First-principles data

Q: What does HSE06 ΔSCF on r2SCAN+rVV10 geometries give for a surface O atom (bonded to H and Si, and to Hf of the adsorbate; 0.1 Å below the adsorbate-free surface's top heavy atom) beside the adsorbed product of the step La-O-H* + HfCl4 → La-O-HfCl3* + HCl (earlier: LaCp3 binds at O-H and loses Cp as CpH, then H2O replaces the grafted group's Cp with OH, releasing CpH (twice)) on OH-terminated α-cristobalite SiO2(101) bearing 4.9 single Si–OH groups per square nanometer (at a coverage of 0.61/nm²) (remark: its lab check passed, but had no case like this; the product may have lower forms)?
A: The O 1s binding energy (referenced to the vacuum level of the adsorbate-free surface, calibrated to one measured line) is 539.44 eV and the O 1s binding energy shift relative to the substrate peak is 1.49 eV.